DFT results

1. MgZr3Ti2 in P4/mmm: DFT (LDA) volume 19.8 Å³ per atom
2. SnTiMoS5Se in Cm: TASK density of states within about 0.4 eV of the Fermi level 0.406 states/eV per atom
3. SrAgO2 in P4/mmm, +0.8% uniaxial strain along [001]: DFT-PBEsol lowest optical phonon at the zone centre (negative if imaginary) 91.72 cm⁻¹
4. Pb4Ta2O9 in P6_3/m: hybrid DFT (HSE06) calculated band gap 3.83 eV
5. W3TaN4 in Pm: DFT-PBEsol volume 11.9 Å³ per atom
6. barium aluminate (BaAl2O4) in Ama2: DFT (LDA) mean electronic relative permittivity 3.057, long-wavelength refractive index (mean over directions) 1.748; vs observed: BaAl2O4 (P63): refractive index = 1.683 (at 589 nm)
7. HfCo3Zn2 in P4/mmm: DFT (r2SCAN) (remark: doubtful) lowest optical phonon at the zone centre (negative if imaginary) -139.7 cm⁻¹
8. MgScCu in I4mm: r2SCAN+rVV10 resistivity times mean free path, ρλ (in the basal plane) 10.31 10⁻¹⁶ Ω m², resistivity times mean free path, ρλ (along c) 9.313 10⁻¹⁶ Ω m²